First-principles data

formula & case & method & remark & ΔE‡ from the separately adsorbed reactants [eV] \\
\hline
the reaction CH2CHCCH2* + O* → CH2CCHCH* + OH* on Ir(111) & - & RPBE//rev-vdW-DF2 & - & 1.48 \\
reaction Ru(C6H6)* + O* → Ru(cyclo[CCHCHCHCHCH])* + OH* on Ru(10-11) & - & RPBE//rev-vdW-DF2 & - & 1.46 \\
*CH$_{3}$C(O)NCH$_{2}$ + *O → *CH$_{3}$C(O)NCH + *OH on Rh(111) & - & r2SCAN+rVV10//rev-vdW-DF2 & the same calculation in rev-vdW-DF2 missed its lab check; the slab's lower magnetic state isn't used & 1.64 \\
the reaction Al(C2H5)2* + RuF5* → Al(C2H5)2F* + RuF4* on Al-terminated RuAl(100) & - & RPBE//rev-vdW-DF2 & a lower minimum lies just before the saddle & 0.38 \\
the reaction Ni(tmeda)* + O* → Ni(CH3N(CH3)CH2CHN(CH3)CH3)* + OH* on Ni(111) & tmeda: tetramethylethylenediamine & optB88-vdW//rev-vdW-DF2 & the same calculation in rev-vdW-DF2 missed its lab check; a lower minimum lies just before the saddle & 1.78 \\
*CHCCH + *O → *CHCC + *OH on Mo(111) & - & optB88-vdW//rev-vdW-DF2 & the same calculation in rev-vdW-DF2 missed its lab check & 1.35 \\
Al(CH$_{3}$CH(CH$_{2}$)CH$_{3}$)3Cl* + ScCl$_{2}$* → Al(CH$_{3}$CH(CH$_{2}$)CH$_{3}$)2Cl* + Sc(CH$_{3}$CH(CH$_{2}$)CH$_{3}$)Cl$_{2}$* on the Al/Sc-terminated Al$_{3}$Sc(111) surface & - & RPBE//rev-vdW-DF2 & the saddle is only one stage's, and another may be higher; DFT didn't follow the whole path & 0.40 \\
reaction SiF* + H* → HF* + Si* on Ru/Si-terminated CsCl-type RuSi(110) & - & optB88-vdW//rev-vdW-DF2 & the same calculation in rev-vdW-DF2 missed its lab check & 2.04 \\
*NH$_{2}$ + *O → *NH + *OH on Pt(111) & - & RPBE//rev-vdW-DF2 & - & 0.94 \\
reaction of adsorbed cyclo[C(O)CH$_{2}$CHCHCHCHCHCH] with adsorbed O to adsorbed cyclo[C(O)CHCHCHCHCHCHCH] and OH on Cu(111) & - & rev-vdW-DF2 & this method missed its lab check & 0.70 \\
the reaction NH3* + F* → NH2* + HF* on Al/Rh-terminated RhAl(110) & - & r2SCAN+rVV10//rev-vdW-DF2 & the same calculation in rev-vdW-DF2 missed its lab check; a lower minimum lies just before the saddle & 1.12 \\
reaction of adsorbed Ti(CH$_{3}$)$_{2}$ with adsorbed H to form adsorbed Ti(CH$_{3}$) and CH$_{4}$ on the Si-terminated (210) surface of TiSi (lattice constants b < c < a) & - & RPBE//rev-vdW-DF2 & the saddle is only one stage's, and another may be higher; a lower minimum lies just before the saddle; DFT didn't follow the whole path & 0.69 \\
the reaction H2* + F* → HF* + H* on N/Ti-terminated TiN(100) & - & RPBE//rev-vdW-DF2 & freeing the products takes more than this barrier; DFT didn't follow the whole path; a reactant or product has no intact minimum & 1.50 \\
the reaction TiBr4* + Al* → TiBr3* + AlBr* on Al-terminated γ-TiAl(110) & - & optB88-vdW//rev-vdW-DF2 & the same calculation in rev-vdW-DF2 missed its lab check & 0.10 \\
step MoCl$_{2}$* + H* → MoCl* + HCl* on Mo$_{3}$Si(110) with Si termination & - & rev-vdW-DF2 & this method missed its lab check & 1.12 \\
the reaction TaBr2* + H* → TaBr* + HBr* on Al-terminated Al3Ta(110) & - & rev-vdW-DF2 & this method missed its lab check & 1.84 \\